Within strained cells' levels (r²SCAN, without spin-orbit coupling), Y4Al4O11 in P1 is found to have a deformation potential constant E$_{1}$ for electrons of 2.3 eV.
Within r²SCAN, Ti3C2 in R-3m is found to have a D$_{calc}$ of 4.61 g/cc, an E$_{compound}$ − E$_{competing}$ phases of 55 meV/atom, a cohesive energy of 6.70 eV atom⁻¹ and an electronic density of states at the Fermi level N(E$_{F}$) of 0.46 per eV per atom.
Within r²SCAN+rVV10, ordered Mg$_{0.25}$Hg$_{0.75}$Te in No. 215 is found to have an average volume per atom of 34.4 Å3/atom.
La3ScO6 in Ia-3 (temperature: 300) was studied in r²SCAN, where its κ$_{ph}$ ∥ c (300 K, BTE, r2SCAN) equals 2.64 W m-1 K-1.